Calculated properties

surface reaction CH3CH2OH_ads → CH3CH2O_ads + H_ads on Ru(0001) with 9.8 × 10¹⁴ cm⁻² of preadsorbed CO, surface cell area 1.02 nm²; r²SCAN+rVV10//rev-vdW-DF2 (remark: not checked against measurements); reaction energy relative to isolated adsorbed species, without coadsorbate interactions: -0.41 eV
CH2C(O)CHC(O)O* + O* → CHC(O)CHC(O)O* + OH* on Rh(100); rev-vdW-DF2 (remark: not checked against measurements); reaction energy relative to isolated adsorbed species, without coadsorbate interactions: 0.24 eV
decomposition of the SiH adsorbate to H and Si adatoms on iridium (100); RPBE//rev-vdW-DF2 (remark: not checked against measurements); reaction energy relative to isolated adsorbed species, without coadsorbate interactions: -0.04 eV